BEEF-vdW run on VNi3, (10-10) film, about 8 Å thick, with Pd for the outermost Ni finished: electronic DOS in a window of about ±0.2 eV centered on the Fermi energy = 0.783 states/eV per atom
DFT-HSE06 run on Hf3Pd4Ge2Si2 [C2/m], neutral Pd vacancy, 33-atom cell, chemical potentials of the pure elements (remark: doubtful: it includes the strain energy of another functional's geometry) finished: formation enthalpy = 2.29 eV
DFT-HSE06 run on LiNbO3-type zinc metatitanate, Ag-on-Zn substitution, 7.14% Ag doping finished: theoretical largest energy gap near the Fermi level = 2.600 eV, theoretical electronic gap between occupied and empty levels = 1.228 eV, total magnetic moment per cell = 1 Bohr magnetons, maximum local spin moment = 0.480 Bohr magnetons; vs experimental value: undoped ZnTiO3 (R-3): band gap = 3.1 eV
optB88-vdW run on Ba2GaAl [R3m], neutral Ga vacancy, 28-atom cell, from the pure elements (remark: doubtful: it includes the strain energy of another functional's geometry) finished: formation enthalpy = 2.06 eV